First-principles data

tetragonal Pt<sub>6</sub>FeCr (space group P4/mmm) by MS-PBEl (remark: doubtful: it includes the strain energy of another functional's geometry) -> formation energy -0.30 eV atom⁻¹
tetragonal AgPt<sub>2</sub>Mo (space group P4/mmm) by r²SCAN+SOC -> formation energy -0.23 eV atom⁻¹
MoIr (space group P4/mmm), (110) surface, 9.7 Å film by DFT (PBEsol) -> E<sub>vac</sub> − E<sub>F</sub> 4.72 eV
tetragonal InPt<sub>2</sub>La<sub>2</sub> (space group P4/mbm) by DFT (PBEsol) -> DOS within ~0.4 eV of E<sub>F</sub> 0.623 states/eV per atom
tetragonal Al<sub>2</sub>MnFe (space group P4/mmm), platinum substitutional on iron, substituted fraction x = 1/8 by DFT (PBEsol) -> substitution energy E<sub>sub</sub> -1.35 eV
Pb2Sn2S3Te (space group P-1), (100) surface, 20.7 Å film by PET-OMAD-S (machine-learned potential) (remark: doubtful: the cells may differ in a second way, such as a distortion that only some of them made, so their differences needn't come from the stated change) -> surface formation energy 0.45 J m-2
tetragonal Ga<sub>2</sub>ZnPt<sub>2</sub> (space group P4/mbm), (100) slab, t<sub>film</sub> = 6.9 Å by PET-OMat-S (machine-learned potential) -> surface formation energy 1.24 J m-2
orthorhombic Ga<sub>4</sub>InP<sub>4</sub>Sb (space group Imm2), neutral antisite gallium on the phosphorus sublattice (next to 4 Ga), vs. pure elements, 30 atoms/cell by DFT (LDA) (remark: doubtful: it includes the strain energy of another functional's geometry) -> formation energy 1.87 eV
orthorhombic scandium monoselenide (space group Cmcm) by DFT (PBEsol) -> computed energy band gap 0.00 eV
tetragonal Sn<sub>4</sub>PbS<sub>5</sub> (space group I4), (100) slab, t<sub>film</sub> = 13.7 Å by MACE-MPA-0 (machine-learned potential) -> surface formation energy 0.12 J m-2
tetragonal ZnMgSi<sub>2</sub>P<sub>4</sub> (space group I-4), tin substitutional on phosphorus, substituted fraction x = 1/16 by MACE-MPA-0 (machine-learned potential) -> substitution energy E<sub>sub</sub> 1.71 eV
monoclinic In<sub>7</sub>P<sub>3</sub>AsSb<sub>3</sub> (space group Cm), neutral antisite phosphorus on the indium sublattice (site 6 of 7), vs. pure elements, 42 atoms/cell by r²SCAN+D4+SOC (remark: doubtful: it includes the strain energy of another functional's geometry) -> formation energy 2.62 eV
tetragonal CuIr<sub>2</sub>Ta (space group P4/mmm) by r²SCAN+SOC -> DOS within ~0.4 eV of E<sub>F</sub> 0.267 states/eV per atom
rhombohedral Ti<sub>2</sub>ZrAl<sub>4</sub>O<sub>12</sub> (space group R-3) by hybrid DFT (HSE06) -> computed energy band gap 4.88 eV
tetragonal MnFe<sub>2</sub>GeN (space group I4/mcm), (100) slab, t<sub>film</sub> = 7.7 Å by DFT (r2SCAN) (remark: not the ground state) -> net magnetic moment μ 1.71 μ_B/atom
orthorhombic indium vanadate (space group Pnc2), neutral antisite indium on the vanadium sublattice, supercell of 24 atoms by DD-PBE0 -> computed widest DOS gap near the Fermi level E<sub>F</sub> 2.564 eV, computed electronic gap between occupied and empty levels 0.000 eV
tetragonal Ir<sub>2</sub>LaGeSi (space group I4mm), (100) slab, t<sub>film</sub> = 12.4 Å by vdW-DF3-opt2 -> E<sub>vac</sub> − E<sub>F</sub> 4.34 eV
orthorhombic GaNi<sub>2</sub>ZrHfSb (space group Fdd2) by DFT (PBEsol) -> computed energy band gap 0.50 eV
hexagonal SnInSb (space group P6<sub>3</sub>mc) by DFT (r2SCAN) (remark: without LO-TO splitting) -> maximum zone-center phonon frequency (no LO-TO splitting) 136 cm-1
ScIn3GaN5 (space group R3m) by hybrid DFT (HSE06) -> computed widest DOS gap near the Fermi level E<sub>F</sub> 1.430 eV, computed electronic gap between occupied and empty levels 1.430 eV
α-thorium tetrachloride, (001) slab, t<sub>film</sub> = 12.8 Å by HISS+SOC (remark: doubtful: it includes the strain energy of another functional's geometry) -> surface formation energy 0.22 J m-2
hexagonal IrMn<sub>5</sub> (space group P-62m), zinc substitutional on manganese (next to 2 Ir and 10 Mn), substituted fraction x = 1/30 by hybrid DFT (HSE06) -> DOS within ~0.4 eV of E<sub>F</sub> 0.765 states/eV per atom
hexagonal AuV<sub>4</sub>C<sub>2</sub>S (space group P-6m2), (11-20) slab, t<sub>film</sub> = 7.5 Å by hybrid DFT (HSE06) -> E<sub>vac</sub> − E<sub>F</sub> 4.27 eV
IrSn2 (space group Fm-3m), In substituting for Sn, 1 in 16 by AM05 -> DOS within ~0.4 eV of E<sub>F</sub> 0.454 states/eV per atom
monoclinic In<sub>2</sub>ZnAg<sub>2</sub>S<sub>5</sub> (space group Cm), (010) slab, t<sub>film</sub> = 4.0 Å by hybrid DFT (HSE06) -> conduction band minimum below the vacuum level 3.72 eV
MgAg2SiTe4 (space group I-42m, tetragonal), (100) face, 12.6 Å thick layer by hybrid DFT (HSE06) -> conduction band minimum below the vacuum level 4.61 eV
tetragonal TaBa<sub>2</sub>O<sub>4</sub> (space group I4/mmm), neutral barium monovacancy, supercell of 35 atoms by hybrid DFT (HSE06) -> DOS within ~0.4 eV of E<sub>F</sub> 0.202 states/eV per atom
monoclinic TiZrGe<sub>2</sub>O<sub>8</sub> (space group Cm), neutral hydrogen interstitial, supercell of 36 atoms by vdW-DF-cx (remark: doubtful: the moment doesn't fit the electron count, so bands are partly filled on this k-mesh) -> total spin moment m<sub>s</sub> of the cell 0.779 μ_B, largest local magnetic moment (spin contribution) 0.574 μ_B
Nb3In (space group Pm-3n), Zr substituting for Nb, 1 in 24 by BEEF-vdW (remark: doubtful: it includes the strain energy of another functional's geometry) -> substitution energy E<sub>sub</sub> -0.17 eV
MgCdS2 (space group P-4m2), (100) surface, 6.1 Å film by hybrid DFT (HSE06) -> computed energy band gap 3.19 eV
hexagonal IrTiSc (space group P-62m), (10-10) slab, t<sub>film</sub> = 15.0 Å by r²SCAN+SOC -> surface formation energy 2.14 J m-2
Cu2CdPbTe4 (space group Fmm2, No. 42) by hybrid DFT (HSE06) -> DOS within ~0.4 eV of E<sub>F</sub> 0.123 states/eV per atom